Within HSE06 hybrid DFT, orthorhombic CdZnS2 (Pmn21, No. 31) is found to have a volume of 22.5 Å³/atom.
Within optB88-vdW, rhombohedral NaLi2MoF6 (R-3, No. 148) ([0001] axis strained uniaxially by -1.5%) is found to have a magnetic moment per atom of 0.30 μ_B/atom.
tetragonal Zr4NiCu (P4/mmm, No. 123) was studied in r2SCAN meta-GGA, where its lowest zone-centre optic mode frequency (negative when imaginary) equals 68.80 1/cm.
trigonal Pt4S3Se5 (P3m1, No. 156) (under biaxial strain of +2% in the (0001) plane) was studied in r2SCAN+D3(BJ), where its lowest zone-centre optic mode frequency (negative when imaginary) equals 26.18 1/cm.
hexagonal NbMo3Ru4 (P-6m2, No. 187) was studied in DFT (PBEsol), where its volume equals 14.6 Å³/atom.
monoclinic TeSe3O8 (Pm, No. 6) was studied in HSE06+D3(BJ), where its heat of formation equals -0.73 eV atom⁻¹.
monoclinic AgGaSe2O8 (C2/m, No. 12) was studied in DFT (PBEsol), where its m_e* equals 0.41 m_e.
Within r2SCAN meta-GGA, rhombohedral Zr2TiS3Se3 (R3, No. 146) (remark: doubtful: it includes the strain energy of another functional's geometry) is found to have a heat of formation of -1.59 eV atom⁻¹.
Within DFT (PBEsol), monoclinic Ca3PI3 (Pm, No. 6) (using the Cd3PI3 cell parameters) is found to have a calculated band gap of 0.91 eV.
Sn2GeSi (P3m1) (+1.5% biaxial strain in the (11-20) plane) was studied in DFT-LDA, where its DOS near E_F (about ±0.2 eV) equals 0.257 states/eV per atom and its average v_F equals 4.543 10⁵ m/s.
Within DFT (PBEsol), hexagonal HfWRuC (P-6m2, No. 187) (remark: without LO-TO splitting) is found to have a highest Γ-point phonon frequency of 663 1/cm.
Within GW (G0W0@r2SCAN), monoclinic K2Pb2S3 (C2/m, No. 12) is found to have a calculated minimum direct energy gap of 2.263 eV.
Sc6Al2NO (Fm-3m) was studied in WC, where its DOS near E_F (about ±0.2 eV) equals 0.529 states/eV per atom.
Within HSE06 hybrid DFT, tetragonal LuSi2TaO8 (I-4, No. 82) (using the LaSi2TaO8 cell parameters) is found to have a calculated minimum direct energy gap of 5.021 eV.
Within r2SCAN meta-GGA, monoclinic Fe2CoPt3 (P2/m, No. 10) is found to have an a of 4.617 Å, a lattice parameter b of 2.711 Å, a length of lattice vector c of 6.596 Å, a crystal density of 15.21 g/cm³, a mean NN distance of 2.659 Å and a lattice parameter β (conventional cell) of 92.03 deg.
cubic SnGe5N8 (F-43m, No. 216) (under biaxial strain of -0.8% in the (001) plane) was studied in DFT (PBEsol), where its lowest zone-centre optic mode frequency (negative when imaginary) equals 147.2 1/cm, its directionally averaged lattice thermal conductivity κ_L at room temperature equals 32.53 W/(m K), its lattice thermal conductivity κ_⊥ (normal to c) at room temperature equals 32.15 W/(m K), its lattice thermal conductivity κ_L along c at room temperature equals 33.28 W/(m K) and its mean phonon thermal conductivity κ_ph at room temperature, excluding phonon-isotope scattering equals 34.27 W/(m K).